First-principles data

transition-state theory on r2SCAN+rVV10 run on non-crystalline Zn2SiO4, reaction Zn-O + H2O → Zn-OH + H-O of one molecule with one Zn-O bond, at one 2.09 Å bond picked for a low product, with the attacked Zn bonded to 4 O, and the leaving O to 1 Si and 2 Zn at angles of 97° and 137° to the bond (remark: not checked against measurements; a learned potential made the glass; rough, as the saddle's unstable mode wasn't resolved; a higher saddle may lie on the way; no tunnelling or back reaction) finished: log10 prefactor (s⁻¹, incl. ZPE term, 25 °C) = 13.8, log10 prefactor (s⁻¹, incl. ZPE term, 400 °C) = 13.0, log10 prefactor (s⁻¹, incl. ZPE term, 900 °C) = 12.8
transition-state theory on rev-vdW-DF2//r2SCAN+rVV10 run on OH-covered wurtzite CoO(0001) (5.7 bridging OH/nm²) as a model for the native oxide on Co, MoO2Cl2 adsorbed on a full inhibitor layer of acetic acid (bound by AcOH + OH* → C2H3O2* + H2O; 5.7 per nm²), 1.40 nm² cell, gas at 10 Pa (remark: not checked against measurements; its electronic state is in doubt; this method nearly closes the oxide's gap; with estimated vibrations) finished: log10 of the fractional coverage of physisorbed or chemisorbed intact molecules in equilibrium with the gas at 400 °C, not counting reactions = -10.6
LAK on r2SCAN geometries run on amorphous In-Ga-Zn oxide (In:Ga:Zn = 1:3:2), O atom (bonded to 2 Ga and 1 Zn at 1.84 to 1.99 Å), defect-free, quenched sample 7 (remark: such values missed their lab check; a learned potential made the glass) finished: ¹⁷O quadrupolar coupling constant C_Q = 5.05 MHz
r2SCAN+rVV10//rev-vdW-DF2 run on the reaction cyclo[CH2CH2CH2CH2CH2CH]* → cyclo[CH2CH2CH2CH2CHCH]* + H* on Mo/N-terminated β-Mo2N(001) (remark: the same calculation in rev-vdW-DF2 missed its lab check) finished: ETS − EIS, with the adsorbed reactant as initial state = 0.59 eV
rev-vdW-DF2 run on hydroxylated α-Al2O3(0001) with a bridging OH density of 15.3 nm⁻², band of the rock of CH3 bonded to Si (mixed with the bend of OH bonded to two Al; the 2nd highest in wavenumber of 3 such; 2 modes per cell) at the reacting site after the step O-H* + SiMe3Cl → O-SiMe3* + HCl, 1.4 nm² cell (remark: such values missed their lab check in r2SCAN+rVV10; the product may have lower forms) finished: intensity-weighted ⟨ν̃_harm⟩ = 750 cm⁻¹
ωB97M(2)//PBE0-D3(BJ) run on gas-phase reaction Zr(OH) → Zr + OH (remark: not checked against measurements; spin-orbit coupling is treated only roughly; a ground state's spin is unsure) finished: enthalpy of bond dissociation at 298 K = 508.0 kJ mol⁻¹
rev-vdW-DF2 run on the reaction CH2CHCH* → CH2CHC* + H* on Ir(111) (remark: this method missed its lab check) finished: ETS − EIS, with the adsorbed reactant as initial state = 0.31 eV
ωB97M(2)//PBE0-D3(BJ) run on gas-phase reaction Al(dmap)I2 → AlI2 + dmap, dmap: 1-dimethylamino-2-propoxide (remark: not checked against measurements) finished: reaction enthalpy at 298 K = 590.2 kJ mol⁻¹